| Compound | Symmetry | Functional | Remark | ΔE_mix vs. Ima2 InAlS2 and Ima2 InGaS2 [meV atom⁻¹] |
|---|---|---|---|---|
| In2AlGaS4 | Cm | hybrid DFT (HSE06) | doubtful: it includes the strain energy of another functional's geometry | 1.593 |